DFT results

Task: estimate the DFT-PBEsol result for FeCo$_{4}$Al$_{3}$ (P4/mmm).
Answer: stiffness matrix element C13 157.9 GPa, stiffness matrix element C33 274.3 GPa, stiffness matrix element C44 151.3 GPa, highest spin magnetic moment among all atomic sites 2.814 Bohr magnetons, isotropic Poisson ratio (VRH) 0.269 and longitudinal wave velocity of the polycrystalline aggregate 7.054 km/s

Q: What does TM give for K substituting for Ba (site 2 of 2) in Ba3ScZr2O9 (P-3m1) (1 in 6) (remark: doubtful: it includes the strain energy of another functional's geometry)?
A: The substitutional energy is 4.57 eV.

Q: What does r²SCAN-L give for the $\mathrm{Ta_{Pt}}$ defect in fluorite-type PtSn$_{2}$ (substitution level 1/8) (remark: doubtful: it includes the strain energy of another functional's geometry)?
A: The substitutional energy is 2.60 eV.

Q: What does r²SCAN+D3(BJ)-ATM+SOC give for ScAg$_{2}$Sb (P4/mmm)?
A: The density of states N(E) averaged over approximately E$_{F}$ ± 0.4 eV is 0.282 states/eV per atom.